Task: estimate the DFT-r2SCAN result for Ba on Hf's site in monoclinic HfO2 (space group P21/c) (net spin 0 μB at charge 0 and 1 μB at charge -1) (remark: one charge is never the lowest (negative U); the host also self-traps holes; such energies were too low in their lab check).
Answer: vertical hole photoionization energy of the defect in charge state 0 4.39 eV